First-principles data

## interstitial H in amorphous In-Ga oxide (In:Ga = 1:1), mean over samples, Fermi level at the conduction band minimum, against ½H2
HISS results
remark: a learned potential made the glass; the activation energy is too high, to judge by measurements
formation energy of the most stable site plus percolation barrier for migration, charge +1: 0.74 eV

## V_O in a-In-Ga-Zn-O (In:Ga:Zn = 2:1:2), 161-atom sample no. 7, Fermi level at the conduction band minimum, against ½O2
HISS results
remark: a learned potential made the glass; not checked against measurements; the highest saddle's energy is only estimated
formation energy of the most stable site plus percolation barrier for migration, charge +2: 4.15 eV

## interstitial H in amorphous In-Ga-Zn-O with an In:Ga:Zn atomic ratio of 5:1:6, 162-atom sample no. 7, Fermi level at the conduction band minimum, against ½H2
hybrid DFT (HSE06) results
remark: a learned potential made the glass; the activation energy is too high, to judge by measurements
formation energy of the most stable site plus percolation barrier for migration, charge +1: -0.09 eV

## interstitial H in amorphous In-Ga-Zn-O with an In:Ga:Zn atomic ratio of 1:3:6, 154-atom sample no. 2, Fermi level at the conduction band minimum, against ½H2
HISS results
remark: a learned potential made the glass; the activation energy is too high, to judge by measurements
formation energy of the most stable site plus percolation barrier for migration, charge +1: 0.81 eV

## O vacancy in a-InGaZnO4 (quench rate 3 K/ps), 168-atom sample no. 5, Fermi level at the conduction band minimum, against ½O2
DD-PBE0 results
remark: a learned potential made the glass; not checked against measurements
formation energy of the most stable site plus percolation barrier for migration, charge +2: 4.57 eV

## O-site vacancy in 1:3 In:Zn amorphous oxide (cation atomic ratio), mean over samples, Fermi level at the conduction band minimum, against ½O2
hybrid DFT (HSE06) results
remark: a learned potential made the glass; not checked against measurements
formation energy of the most stable site plus percolation barrier for migration, charge +2: 3.05 eV

## interstitial hydrogen in amorphous indium gallium oxide (In:Ga = 1:2), 180-atom sample no. 5, Fermi level at the conduction band minimum, against ½H2
DD-PBE0 results
remark: a learned potential made the glass; the activation energy is too high, to judge by measurements
formation energy of the most stable site plus percolation barrier for migration, charge +1: 1.06 eV

## V_O in a-In-Ga-Zn-O (In:Ga:Zn = 5:1:3), 168-atom sample no. 4, Fermi level at the conduction band minimum, against ½O2
HSE06 (relaxed in HSE06) results
remark: a learned potential made the glass; not checked against measurements; corrected for the glass's own relaxation
formation energy of the most stable site plus percolation barrier for migration, charge +2: 3.36 eV

## an O vacancy in amorphous In-Ga-Zn oxide (In:Ga:Zn = 4:2:3), 168-atom sample no. 3, Fermi level at the conduction band minimum, against ½O2
DFT (r2SCAN) results
remark: a learned potential made the glass; not checked against measurements; corrected for the glass's own relaxation
formation energy of the most stable site plus percolation barrier for migration, charge +2: 3.04 eV

## interstitial hydrogen in amorphous indium gallium oxide (In:Ga = 3:1), 180-atom sample no. 2, Fermi level at the conduction band minimum, against ½H2
DFT (r2SCAN) results
remark: a learned potential made the glass; the activation energy is too high, to judge by measurements
formation energy of the most stable site plus percolation barrier for migration, charge +1: -0.23 eV

## an O vacancy in amorphous In-Ga-Zn oxide (In:Ga:Zn = 1:4:1), 174-atom sample no. 3, Fermi level at the conduction band minimum, against ½O2
HSE06 (relaxed in HSE06) results
remark: a learned potential made the glass; not checked against measurements
formation energy of the most stable site plus percolation barrier for migration, charge +2: 4.46 eV

## O-site vacancy in 1:5 In:Zn amorphous oxide (cation atomic ratio), 150-atom sample no. 4, Fermi level at the conduction band minimum, against ½O2
DFT (r2SCAN) results
remark: a learned potential made the glass; not checked against measurements; the highest saddle's energy is only estimated
formation energy of the most stable site plus percolation barrier for migration, charge +2: 2.68 eV

## interstitial hydrogen in amorphous gallium zinc oxide (Ga:Zn = 1:5), mean over samples, Fermi level at the conduction band minimum, against ½H2
hybrid DFT (HSE06) results
remark: a learned potential made the glass; the activation energy is too high, to judge by measurements
formation energy of the most stable site plus percolation barrier for migration, charge +1: 0.45 eV

## O-site vacancy in 5:1 Ga:Zn amorphous oxide (cation atomic ratio), 174-atom sample no. 4, Fermi level at the conduction band minimum, against ½O2
HISS results
remark: a learned potential made the glass; not checked against measurements
formation energy of the most stable site plus percolation barrier for migration, charge +2: 6.39 eV

## O-site vacancy in 2:1 Ga:Zn amorphous oxide (cation atomic ratio), 168-atom sample no. 1, Fermi level at the conduction band minimum, against ½O2
HISS results
remark: a learned potential made the glass; not checked against measurements
formation energy of the most stable site plus percolation barrier for migration, charge +2: 6.25 eV

## O-site vacancy in 2:1 In:Ga amorphous oxide (cation atomic ratio), 180-atom sample no. 5, Fermi level at the conduction band minimum, against ½O2
HSE06 (relaxed in HSE06) results
remark: a learned potential made the glass; not checked against measurements; corrected for the glass's own relaxation
formation energy of the most stable site plus percolation barrier for migration, charge +2: 2.32 eV

## interstitial H in amorphous In-Ga-Sn-O with an In:Ga:Sn atomic ratio of 4:1:1, 155-atom sample no. 1, Fermi level at the conduction band minimum, against ½H2
HSE06 (relaxed in HSE06) results
remark: a learned potential made the glass; the activation energy is too high, to judge by measurements
formation energy of the most stable site plus percolation barrier for migration, charge +1: 0.01 eV

## interstitial H in amorphous In-Ga-Zn-O with an In:Ga:Zn atomic ratio of 2:2:1, 168-atom sample no. 3, Fermi level at the conduction band minimum, against ½H2
DFT (r2SCAN) results
remark: a learned potential made the glass; the activation energy is too high, to judge by measurements
formation energy of the most stable site plus percolation barrier for migration, charge +1: 0.12 eV

## interstitial hydrogen in amorphous gallium zinc oxide (Ga:Zn = 1:2), 156-atom sample no. 5, Fermi level at the conduction band minimum, against ½H2
DD-PBE0 results
remark: a learned potential made the glass; the activation energy is too high, to judge by measurements
formation energy of the most stable site plus percolation barrier for migration, charge +1: 1.38 eV

## V_O in a-In-Ga-Zn-O (In:Ga:Zn = 3:1:1), 168-atom sample no. 3, Fermi level at the conduction band minimum, against ½O2
DFT (r2SCAN) results
remark: a learned potential made the glass; not checked against measurements
formation energy of the most stable site plus percolation barrier for migration, charge +2: 3.01 eV

## O-site vacancy in 2:1 In:Zn amorphous oxide (cation atomic ratio), mean over samples, Fermi level at the conduction band minimum, against ½O2
hybrid DFT (HSE06) results
remark: a learned potential made the glass; not checked against measurements
formation energy of the most stable site plus percolation barrier for migration, charge +2: 2.37 eV

## V_O in a-In-Ga-Zn-O (In:Ga:Zn = 10:1:1), 177-atom sample no. 7, Fermi level at the conduction band minimum, against ½O2
DFT (r2SCAN) results
remark: a learned potential made the glass; not checked against measurements; the highest saddle's energy is only estimated; corrected for the glass's own relaxation
formation energy of the most stable site plus percolation barrier for migration, charge +2: 2.29 eV

## interstitial hydrogen in amorphous indium zinc oxide (In:Zn = 5:1), 174-atom sample no. 7, Fermi level at the conduction band minimum, against ½H2
HSE06 (relaxed in HSE06) results
remark: a learned potential made the glass; the activation energy is too high, to judge by measurements
formation energy of the most stable site plus percolation barrier for migration, charge +1: -0.23 eV

## interstitial H in amorphous In-Ga-Zn oxide (In:Ga:Zn = 1:1:2), mean over samples, Fermi level at the conduction band minimum, against ½H2
hybrid DFT (HSE06) results
remark: a learned potential made the glass; the activation energy is too high, to judge by measurements
formation energy of the most stable site plus percolation barrier for migration, charge +1: 0.28 eV